{"compound": "Y3ScIn4O12", "space_group": "Pm, #6", "method": "LDA", "remark": "doubtful: it includes the strain energy of another functional's geometry", "formation energy [eV atom⁻¹]": -2.8}
{"compound": "μ-Ta7Co6", "system": "+1% biaxial strain in the (0001) plane", "method": "EAM (force field)", "energy difference ΔE with respect to the unstrained lattice [meV atom⁻¹]": 2.446, "avg. in-plane stress (+ = tension) [GPa]": 2.645}
{"compound": "BaCaCdSb2", "space_group": "Cmc2_1, #36", "system": "+3% uniaxial strain along [100], other dimensions held", "method": "PET-OMAD-S (machine-learned potential)", "energy difference ΔE with respect to the unstrained lattice [meV atom⁻¹]": 6.804, "σ_uniaxial (tensile > 0) [GPa]": 2.203}
{"compound": "TeBiCl", "space_group": "P3m1, #156", "method": "r2SCAN+D3(BJ)", "Hill-averaged shear modulus G_H [GPa]": 12.92, "Hill-averaged Young's modulus [GPa]": 32.62, "single-crystal elastic constant C11 [GPa]": 57.91, "single-crystal elastic constant C12 [GPa]": 15.97, "single-crystal elastic constant C13 [GPa]": 13.02}